{"formula": "interstitial indium near the interface between amorphous HfO2 and the underlying amorphous InGaZn4O7", "case": "0.4 Å from interface 1 in a-HfO2, bonded to 4 O for q = +3 and to 3 O for q = +1", "xc": "r²SCAN", "remark": "one site in one model; shallow levels aren't counted; includes a wider rearrangement of the stack; its depth differs with its charge", "q for E_VBM ≤ EF ≤ E_CBM in a-InGaZn4O7 [e]": 3}